Crystal & Space group & Method & Result \\
\hline
ordered MgS$_{0.5}$Se$_{0.5}$ & P3m1 & r2SCAN meta-GGA & volume 24.3 Å³/atom \\
Zr$_{2}$TaSb & P4/mmm & r2SCAN meta-GGA & formation energy -0.39 eV/atom \\